Computed values

Ruddlesden-Popper Ba2PbO4 in I4/mmm was studied in DFT (PBEsol), where its E_f equals -2.08 eV atom⁻¹.
TiSnS₄ in P2/m was studied in SevenNet-l3i5 (machine-learned potential) (remark: doubtful: it includes the strain energy of another functional's geometry), where its E_f equals -0.79 eV atom⁻¹.
Ti₂MoReS₈ in Pmm2 was studied in PET-MAD-S 1.6 (machine-learned potential) (remark: doubtful: it includes the strain energy of another functional's geometry), where its E_f equals -1.06 eV atom⁻¹.
Hf₃TiO₈ in Immm was studied in DFT (PBEsol), where its E_f equals -3.49 eV atom⁻¹.
Ir₂NiSi₆ in I4/mmm was studied in vdW-DF-cx (remark: doubtful: it includes the strain energy of another functional's geometry), where its E_f equals -0.45 eV atom⁻¹.
A two-dimensional structure of PtPdTe₂Se₂ in Pm (1 layer thick) was studied in MACE-MPA-0 (machine-learned potential) (remark: doubtful: it includes the strain energy of another functional's geometry), where its E_f equals -0.30 eV atom⁻¹.
Li₂TaNbO₆ in C2 was studied in DFT (r2SCAN), where its E_f equals -2.85 eV atom⁻¹.
Within PET-OMat-S+D3(BJ) (machine-learned potential), SbAlSe3 in P3m1 is found to have an E_f of -0.47 eV atom⁻¹.
Within DFT (PBEsol), Ta₂NbC₃ in C2/m is found to have an E_f of -0.67 eV atom⁻¹.
Within DFT (PBE), Nb₃O₈ in Cmmm is found to have an E_f of -2.47 eV atom⁻¹.
SiSn in Pmma was studied in PBE+D3(BJ)+SOC (remark: doubtful: it includes the strain energy of another functional's geometry), where its E_f equals 0.17 eV atom⁻¹.
Within DFT (PBE), silver diphosphide (AgP₂) in P2₁/c (remark: doubtful: it includes the strain energy of another functional's geometry) is found to have an E_f of -0.02 eV atom⁻¹. Experimentally, it has a formation enthalpy of -44.3 kJ/mol.
Within DFT (PBE), NaLiTa₂O₆ in R3 is found to have an E_f of -2.66 eV atom⁻¹.
Sn₂GeSi in R3m was studied in vdW-DF2 (remark: doubtful: it includes the strain energy of another functional's geometry), where its E_f equals 0.19 eV atom⁻¹.
rock-salt tin monotelluride was studied in SevenNet-l3i5 (machine-learned potential), where its E_f equals -0.29 eV atom⁻¹. Experimentally, SnTe (Fm-3m) has a formation enthalpy of -61.3 kJ/mol (298 K).
MgZnBr₄ in P2/m was studied in PET-MAD-S 1.6+D3(BJ) (machine-learned potential), where its E_f equals -1.54 eV atom⁻¹.